{"compound": "amorphous In-Ga-Zn oxide (In:Ga:Zn = 1:1:4)", "system": "In atom (bonded to 5 O; to 6 O without the defect; 3.86 Å from the defect) at an O vacancy holding one H (charge -1; as H on metal; the missing O was bonded to 1 In and 2 Zn; nearest metals Zn at 1.6 Å, Zn at 1.8 Å, In at 1.8 Å, Zn at 2.8 Å and In at 2.9 Å)", "method": "DFT-r2SCAN", "remark": "such values missed their lab check, which had only other elements; a learned potential made the glass; metals trap two of the electrons, and in HSE06 such forms are almost never as stable as charge +1", "quadrupole coupling C_Q of ¹¹⁵In [MHz]": 168, "field-gradient asymmetry η": 0.58}